With PBEsol at r²SCAN's lattice, we obtain for zirconium on the yttrium site neighboring aluminum on the yttrium site in cubic Y2O3 [Ia-3] (q = +2, point group C1) a ⟨d(Al–O)⟩ over 4 O neighbors of the defect Al of 1.870 Å.